Computed values

According to GGA-PBE, CsAgF2 (space group P4/mmm) has a formation energy from the elements of -1.64 eV atom⁻¹.
At the SevenNet-0 (machine-learned potential) level, SnTi3Te8 (space group P-4) (remark: doubtful: it relaxed to a cell whose proportions differ from the given one's by over 8%) shows a formation energy from the elements of -0.51 eV atom⁻¹.
At the GGA-PBEsol level, Ti$_2$P (space group #189) shows a formation energy from the elements of -1.17 eV atom⁻¹.
At the PET-OMat-S (machine-learned potential) level, VNb (space group P21/m) shows a formation energy from the elements of 0.08 eV atom⁻¹.
According to MACE-MPA-0 (machine-learned potential), CrSe2 (space group P-3m1) (remark: doubtful: it includes the strain energy of another functional's geometry) has a formation energy from the elements of -0.45 eV atom⁻¹.
At the r2SCAN meta-GGA level, PtFe$_4$ (space group #139) (remark: doubtful: it includes the strain energy of another functional's geometry) shows a formation energy from the elements of -0.13 eV atom⁻¹.
At the GGA-PBEsol level, AuAgIn3 (space group C2) shows a formation energy from the elements of -0.06 eV atom⁻¹.
According to vdW-DF-cx, KNaNiF$_4$ (space group #107) (remark: doubtful: it includes the strain energy of another functional's geometry) has a formation energy from the elements of -2.40 eV atom⁻¹.
According to AM05, TaNbRu$_5$Ir (space group #25) has a formation energy from the elements of -0.25 eV atom⁻¹.
At the PET-OMat-S (machine-learned potential) level, Ti2NbMoAl12 (space group P4/mmm) shows a formation energy from the elements of -0.38 eV atom⁻¹.
According to MACE-MPA-0 (machine-learned potential), Ba$_2$AgAuSb$_2$ (space group #187) has a formation energy from the elements of -0.85 eV atom⁻¹.
At the SevenNet-l3i5 (machine-learned potential) level, Cu$_6$SnGa (space group #25) shows a formation energy from the elements of -0.05 eV atom⁻¹.
According to GGA-PBEsol, NbP (space group #187) has a formation energy from the elements of -1.10 eV atom⁻¹.
At the PBE+D3(BJ) level, 4H-SiC (input structure: variant 1 in space group P63mc) shows a formation energy from the elements of -0.32 eV atom⁻¹. Experiment gives SiC (P63mc) a formation enthalpy of -66.6 kJ/mol (4H).
According to DFT-LDA, ordered Sn$_{0.5}$Ge$_{0.5}$S (space group #8) has a formation energy from the elements of -0.43 eV atom⁻¹.
According to DFT-LDA, PbSi$_4$Ge$_5$ (space group #160) has a formation energy from the elements of 0.13 eV atom⁻¹.